Hf diffusion along the coincidence interface of Cu(111) with Si-terminated 3C-SiC(111), matched at 13:9 surface cells, rotated by 13.9°, SiC strained by -1.4% and -1.4%
functional: r²SCAN
remark: this method missed its lab check; an idealized interface
migration barrier of the pair of substitutional Hf and a vacancy on Cu sites (along [-101]): 1.32 eV
migration barrier of the pair of substitutional Hf and a vacancy on Cu sites (along [1-21]): 1.32 eV